[DFT-r2SCAN] Zr3Cu4Si2 (space group P-62m): solar absorptance of a flat surface = 47 %, −ε_1/ε_2 at 532 nm = 0.00, optical reflectance for 532 nm light = 53 %, light transmittance τ_v of a layer of thickness 10 nm under daylight illumination = 19 %, 532 nm reflectivity contrast between light polarizations = 13 points, second-highest principal plasma energy divided by the highest = 0.87
[r2SCAN+rVV10] hexagonal titanium diboride: solar absorptance of a flat surface = 42 %, −ε_1/ε_2 at 633 nm = 0.00, optical reflectance for 633 nm light = 57 %, 633 nm reflectivity contrast between light polarizations = 0 points
[r2SCAN+rVV10] PdPtBi4 (space group P4/mmm): solar absorptance of a flat surface = 32 %, −ε_1/ε_2 at 800 nm = 0.82
[DFT-r2SCAN] Y3Mg3Pt4Au2 (space group P-3m1): solar absorptance of a flat surface = 24 %, −ε_1/ε_2 at 633 nm = 1.43, optical reflectance for 633 nm light = 73 %, light transmittance τ_v of a layer of thickness 10 nm under daylight illumination = 49 %, 633 nm reflectivity contrast between light polarizations = 0 points, second-highest principal plasma energy divided by the highest = 1
[DFT-r2SCAN] NbRu3C (space group Pm-3m): solar absorptance of a flat surface = 41 %, −ε_1/ε_2 at 633 nm = 0.00, optical reflectance for 633 nm light = 58 %, light transmittance τ_v of a layer of thickness 10 nm under daylight illumination = 8 %
[DFT-r2SCAN] AuZnGe (space group F-43m): solar absorptance of a flat surface = 35 %, −ε_1/ε_2 at 633 nm = 0.04, optical reflectance for 633 nm light = 49 %, light transmittance τ_v of a layer of thickness 10 nm under daylight illumination = 26 %, 633 nm reflectivity contrast between light polarizations = 0 points, second-highest principal plasma energy divided by the highest = 1
[DFT-r2SCAN] Rh5CdZnIn37 (space group P1): solar absorptance of a flat surface = 25 %, −ε_1/ε_2 at 633 nm = 0.75, optical reflectance for 633 nm light = 74 %, light transmittance τ_v of a layer of thickness 10 nm under daylight illumination = 15 %, 633 nm reflectivity contrast between light polarizations = 4 points, second-highest principal plasma energy divided by the highest = 0.96
[DFT-r2SCAN] titanium carbosilicide (space group P63/mmc): solar absorptance of a flat surface = 46 %, −ε_1/ε_2 at 532 nm = 0.00, optical reflectance for 532 nm light = 51 %, light transmittance τ_v of a layer of thickness 10 nm under daylight illumination = 22 %, 532 nm reflectivity contrast between light polarizations = 4 points
[DFT-r2SCAN] CuAu2Sn3Sb3 (space group R3m): solar absorptance of a flat surface = 21 %, −ε_1/ε_2 at 633 nm = 0.99, optical reflectance for 633 nm light = 80 %, light transmittance τ_v of a layer of thickness 10 nm under daylight illumination = 14 %, 633 nm reflectivity contrast between light polarizations = 3 points, average interband ε_2 from 800 to 2500 nm = 73.6
[r2SCAN+rVV10] BaIn4 (space group I4/mmm): solar absorptance of a flat surface = 37 %, −ε_1/ε_2 at 633 nm = 0.01, optical reflectance for 633 nm light = 58 %, light transmittance τ_v of a layer of thickness 10 nm under daylight illumination = 16 %, 633 nm reflectivity contrast between light polarizations = 1 points
[DFT-r2SCAN] ThIrP (space group P-6m2): solar absorptance of a flat surface = 51 %, −ε_1/ε_2 at 633 nm = 0.00, optical reflectance for 633 nm light = 50 %, light transmittance τ_v of a layer of thickness 10 nm under daylight illumination = 39 %, 633 nm reflectivity contrast between light polarizations = 3 points
[DFT-r2SCAN] AlTi4N5 (space group I4/mmm): solar absorptance of a flat surface = 31 %, −ε_1/ε_2 at 800 nm = 1.94, optical reflectance for 800 nm light = 86 %, light transmittance τ_v of a layer of thickness 10 nm under daylight illumination = 68 %, 800 nm reflectivity contrast between light polarizations = 16 points, second-highest principal plasma energy divided by the highest = 1
[DFT-r2SCAN] niobium hemicarbide (space group P-3m1): solar absorptance of a flat surface = 45 %, −ε_1/ε_2 at 633 nm = 0.00, optical reflectance for 633 nm light = 54 %, 633 nm reflectivity contrast between light polarizations = 6 points, second-highest principal plasma energy divided by the highest = 0.93
[DFT-r2SCAN] Zr2SeS2 (space group C2/m): solar absorptance of a flat surface = 56 %, light transmittance τ_v of a layer of thickness 200 nm under daylight illumination = 0.0 %
[DFT-PBEsol] SrPtAs (space group P213), wavelength: 633, thickness: 10: solar absorptance of a flat surface = 53 %, luminous transmittance T_lum at a film thickness of 10 nm = 31 %, width of the hyperbolic energy window = 0.00 eV
[DFT-r2SCAN] Sr2Pd2In (space group C2/c): solar absorptance of a flat surface = 39 %, −ε_1/ε_2 at 633 nm = 0.55, optical reflectance for 633 nm light = 61 %, light transmittance τ_v of a layer of thickness 10 nm under daylight illumination = 40 %, 633 nm reflectivity contrast between light polarizations = 22 points, second-highest principal plasma energy divided by the highest = 0.65